Calculated properties

According to a mean-field microkinetic model on optB88-vdW//rev-vdW-DF2 (worse than guessing on published processes), thermal ALD of IrSi on Si-terminated IrSi(011) (axes b < a < c) from Ir(EtCp)(cod), then SiH2I2 (doses: 10 Pa for 2 s then 100 Pa for 10 s, with 5 s purges, cod: 1,5-cyclooctadiene) (remark: this model missed its lab check; growth from the precursor alone may be false; the model has no sink for the precursor's carbon, so any that stays limits growth; some by-products' volatility is assumed; no growth of IrSi; that may be false, as this functional puts deposition too far uphill) has a net Ir growth per cycle at 100 °C of 0.00 atoms/nm² and a net Si growth per cycle at 100 °C of 0.00 atoms/nm².
According to r2SCAN+rVV10, initially bare 4H-SiC(11-20) after adsorption of 29.8 H per nm² (surface area of 1.07 nm² per cell) (remark: a rebuilt layer, which a real surface needn't reach) has a ⟨q_Bader⟩ before modification, lifted surface Si bonded to 2 added H of 2.74 e and a mean Bader charge on the modified surface, lifted Si bonded to 2 added H of 2.84 e.
At the r2SCAN ΔSCF on r2SCAN+rVV10 geometries level, a C atom (in C8H24N4Ta; bonded to 3 H and N; one of 8 alike) of the adsorbed product of the step O-H* + Ta(NMe2)5 → O-Ta(NMe2)4* + HNMe2 on hydroxylated β-Ga2O3(010), with 5.8 terminal OH and 5.8 bridging OH per nm² (coverage 0.73 per nm²) (remark: its lab check passed, but had no case like this; the product may have lower forms) shows a BE(C 1s) relative to E_vac of the surface prior to adsorption (single-line experimental calibration) of 290.19 eV.
At the r2SCAN+rVV10 level, an O atom (bonded to H and C, and to Ga of the surface) of intact adsorbed MeOH on clean GaN(10-10) surface (1.01 nm⁻² coverage) (remark: at best metastable, as a reacted form is lower) shows a length of the O–H bond of 0.97 Å, a length of the O–C bond of 1.45 Å, an O–Ga(surf) bond length of 2.04 Å and a z − z(top heavy atom of the adsorbate-free surface) of 1.9 Å.
According to ωB97X-D3(BJ), the product complex of the gas-phase abstraction Ru(acac)2(CO)2 + OH → Ru(CH3C(O)CHC(CH2)O)(acac)(CO)2 + H2O (doublet; acac: acetylacetonate) has a d(C–H) for the bond broken by the reaction of 2.88 Å, a C-H Mayer bond order (bond broken by the reaction) of 0.00, an O-H internuclear distance for the bond formed in going from reactants to products of 0.98 Å and an O-H MBO (bond formed on reaction) of 0.99.
According to DFT-r2SCAN, an O atom (bonded to 1 In and 2 Ga; 2.74 Å from the defect) at an O vacancy (charge 0; the missing O was bonded to 2 In and 2 Ga; nearest metals Ga at 1.7 Å, Ga at 1.8 Å, In at 2.0 Å, In at 2.4 Å and In at 3.5 Å) in a-InGaZnO (In:Ga:Zn = 3:2:1) (remark: such values missed their lab check; a learned potential made the glass; includes a lasting rearrangement of the glass) has a nuclear quadrupole coupling constant C_Q of ¹⁷O of 4.84 MHz and an asymmetry parameter η of the electric field gradient tensor of 0.55.
At the HSE06 ΔSCF on r2SCAN+rVV10 geometries level, a C atom (bonded to H and 2 C) of intact adsorbed Pt(MeCp)Me3 on pristine β-Si3N4(0001) (0.67 nm⁻² coverage) (remark: not checked against measurements; the surface is metastable, as it has a lower form; partly dissociated, with a bond stretched by over 18%; at best metastable, as a reacted form is lower) shows a core-level C 1s binding-energy shift (relative to C bonded to H, 2 C and Pt in gaseous Pt(MeCp)Me3, 1.43, 1.43 and 2.33 Å from its heavy neighbours) of 0.02 eV.
At the r2SCAN+rVV10 on r2SCAN geometries level, one impact of a neutral 50 eV Ar atom on bare Cu(111) slab (snapshot at maximum force on the projectile, 75° off normal, 0 K slab, initial line of flight 1.68 and 0.98 Å from two outermost-layer Cu atoms) (remark: not checked against measurements; one trajectory, not a mean) shows a relative potential energy (reference: substrate at rest, projectile far from the surface) of 4.05 eV.
At the ωB97M-V//r2SCAN+rVV10 level, ZrCp(NMe2)3 adsorbed on bare Si0.5Ge0.5(100), with buckled dimers (p(2×2)) (coverage 0.82 per nm², intact) (remark: the same calculation in r2SCAN+rVV10 missed its lab check; partly dissociated, with a bond stretched by over 18%; one random arrangement of the alloy) shows an E_ads (negative for stable adsorption) of -3.72 eV.
According to DFT-PBEsol, layered hexagonal Al0.75Sc0.25N, flatness imposed, with 2.08% cation-site and 2.08% N-site compensating vacancy concentrations (zero pressure, one Al35Sc12N47 SQS) (remark: not checked against measurements) has a ΔE vs. wurtzite (B4) of 51.6 meV per formula unit.
At the r2SCAN+rVV10//rev-vdW-DF2 level, SiCl4 adsorbed on Si-terminated tetragonal WSi2(112) precovered with 12.1 O per nm² (1.24 nm² cell) (remark: the same calculation in rev-vdW-DF2 missed its lab check on clean surfaces; the surface itself rearranges; may include a further rebuilding of the surface) shows an adsorption energy (negative values indicate binding) of -0.53 eV and a change in adsorption energy relative to the clean surface (positive = weaker binding) of -0.11 eV.
At the PBEsol on rescaled r2SCAN geometries level, a freestanding (110) thin film (t = 0.78 nm) of TaN in Fm-3m (number of atomic layers: 5, T: 300 K, transport axis: [001]) (remark: not checked against measurements) shows a ballistic Landauer conductance per unit width at μ − E_F = -0.2 eV of 9.25 G₀/nm, a ballistic Landauer conductance per unit width at μ − E_F = -0.1 eV of 8.14 G₀/nm, a ballistic Landauer conductance per unit width at μ − E_F = +0.1 eV of 7.65 G₀/nm and a ballistic Landauer conductance per unit width at μ − E_F = +0.2 eV of 7.57 G₀/nm.